[r2SCAN+rVV10] amorphous SiO2 with 4.1 OH/nm², reaction O-[C4H12NSi]* + HfCp2Cl2 → O-Hf(C5H5)2Cl* + [C4H12NSi]Cl (HfCp2Cl2 = dichlorobis(cyclopentadienyl)hafnium) at a full inhibitor layer of bis(dimethylamino)dimethylsilane (bound by SiMe2(NMe2)2 + H* → SiC4H12N* + C2H7N; 2.1 per nm²), 1.45 nm² cell (remark: not checked against measurements; one patch of a glass that a learned potential made; the slab has a lower form): reaction energy to the adsorbed products, relative to the separated reactants = 1.04 eV, E(separated products) − E(separated reactants) = 0.41 eV
[RPBE//rev-vdW-DF2] CCC(a) → C2(a) + C(a), Al3Sc(111), Al/Sc termination (remark: not checked against measurements; an adsorbed atom has sunk below the surface; the surface itself rearranges): reaction energy with each species adsorbed separately = -0.11 eV